DFT results

## Ba2FeInO6 in Fm-3m
DFT-HSE06 results
remark: not the ground state
E_form: -1.91 eV/atom

## CaGaPO in P3m1
DFT-HSE06 results
computed direct gap E_g,dir: 3.277 eV

## wurtzite-kesterite Ag2ZnSiS4, -1.5% isotropic strain within the (010) plane
DFT-PBEsol results
total (electronic + ionic) dielectric constant: 9.1

## Y2Co2RhSn in C2/m
PET-OMat-S (machine-learned potential) results
E_form: -0.44 eV/atom

## rock salt ZrC
HISS+SOC results
computed bandgap energy: 0.00 eV

## In4Si3GeO14 in R-3m
HLE16 results
average high-frequency dielectric constant: 3.720
isotropically averaged refractive index n(λ → ∞): 1.929
birefringence n_∥ − n_⊥ relative to the optic axis: -0.021

## KSrCO3F in P-6m2
DFT-PBEsol results
softest optical mode frequency at q = 0 (negative if unstable): 60.02 cm^-1

## Cu2SiS2Te in Imm2, at 12 GPa
DFT-HSE06 results
computed bandgap energy: 1.56 eV

## Zn2Si2P2SbAs in C2
PET-OMAD-S+D3(BJ) (machine-learned potential) results
Voigt–Reuss–Hill shear modulus: 42.37 GPa
Young's modulus E in the Hill approximation: 108.0 GPa
maximum zone-centre vibrational frequency of the computational cell: 457.3 cm^-1
excess enthalpy over a mechanical mixture of I212121 ZnSiPAs and I212121 ZnSiPSb: 3.429 meV atom⁻¹
VRH Poisson's ratio: 0.275
polycrystalline P-wave velocity: 5.510 km s⁻¹

## B19 VPt, [001] axis strained uniaxially by +3%
DFT-r2SCAN results
mean density of states in a window of roughly ±0.2 eV centred on E_F: 1.011 states/eV per atom
average Fermi velocity: 3.194 10⁵ m/s
strain energy per atom: 12.02 meV atom⁻¹
applied uniaxial stress (σ > 0 for tension): 8.879 GPa

## Ga4Al2P3As3 in P-4m2
PET-OMat-S (machine-learned potential) results
average volume per atom: 22.2 Å3/atom

## MgHg3S3Te in Pmn21
PET-OMat-S+D3(BJ) (machine-learned potential) results
softest optical mode frequency at q = 0 (negative if unstable): 11.44 cm^-1

## NbS2Cl2 in C2/m, with the lattice vectors of NbSe2Cl2
DFT (LDA) results
computed direct gap E_g,dir: 1.310 eV

## LaW2Si2C in P4/mmm
DFT-HSE06 results
average volume per atom: 16.2 Å3/atom

## Ni5GeAs in P4/mmm
DFT-PBEsol results
average volume per atom: 11.8 Å3/atom

## V2Ni2PtPd in Pmm2
SevenNet-0 (machine-learned potential) results
bulk modulus B_0: 179 GPa

## HfSc5Ru4Ga2 in I4/mmm
OFR2 results
E_form: -0.68 eV/atom

## Sc6InYN8 in R3m
PET-OMat-S+D3(BJ) (machine-learned potential) results
softest optical mode frequency at q = 0 (negative if unstable): 72.11 cm^-1
lattice thermal conductivity at 300 K, averaged over x, y and z: 13.11 W m-1 K-1
300 K lattice thermal conductivity (LTC) transverse to the c axis: 15.36 W m-1 K-1
κ_L along the c axis at 300 K: 8.604 W m-1 K-1
directionally averaged lattice thermal conductivity at 300 K without isotope scattering: 13.11 W m-1 K-1

## Sc3Sb2 in R-3m
DFT-r2SCAN results
average volume per atom: 25.9 Å3/atom

## Ga2AlPAs2 in I-4m2, -0.8% isotropic strain within the (001) plane
DD-r²SCANH results
computed bandgap energy: 2.14 eV

## Cd2PbS2Te in P3m1
DFT-r2SCAN results
electron effective mass: 0.30 m₀

## InGa2Bi3 in I-4m2
DFT-r2SCAN results
remark: doubtful; metallic, and in good metals electrons carry most of the heat; the lattice part leaves out scattering by electrons, so may be too high
300 K lattice thermal conductivity (LTC) transverse to the c axis: 7.283 W m-1 K-1

## SrAuZnGa2 in I-4m2
DFT-PBEsol results
c33: 105.7 GPa
c44: 22.56 GPa
Drude plasma energy ħω_p averaged over directions: 5.942 eV
ab-plane unscreened plasma frequency: 5.792 eV
Drude ħω_p (c-axis component): 6.231 eV
(ρλ)_avg over directions: 11.69 10⁻¹⁶ Ω m²

## In3AlP2As2 in R3m
DFT-PBEsol results
remark: without LO-TO splitting
ω_max(Γ): 421 cm^-1

## Ag2CdSiSeTe3 in Cm
DFT-PBEsol results
E_form: -0.16 eV/atom

## MgCd2S2Te in P3m1, under 1.5 GPa pressure
DFT-HSE06 results
softest optical mode frequency at q = 0 (negative if unstable): 32.89 cm^-1

## Ba2RhTaO6 in Fm-3m
DFT-PBEsol results
remark: doubtful
average high-frequency dielectric constant: 6.795
isotropically averaged refractive index n(λ → ∞): 2.607

## BaCdO2 in R-3m
HSE06+BSE results
589 nm refractive index with excitonic contributions included: 2.325

## Ba4ZnCdAs4 in Cm
PET-OMat-S (machine-learned potential) results
remark: doubtful: this method may have relaxed the cell to another structure than the given one
softest optical mode frequency at q = 0 (negative if unstable): 44.88 cm^-1

## Pb3HgSe2Te2 in R3m
DFT-HSE06 results
crystal density: 8.286 g cm⁻³
average nearest-neighbor distance ⟨d_NN⟩: 2.986 Å
a: 4.436 Å
c lattice constant: 43.57 Å
average distance from the Hg site to its 6 nearest neighbors: 3.038 Å

## Cs2NaGaF6 in Fm-3m
B3LYP results
remark: without LO-TO splitting
ω_max(Γ): 482 cm^-1

## KO in P63/mmc
DFT-PBEsol results
total (electronic + ionic) dielectric constant: 9.5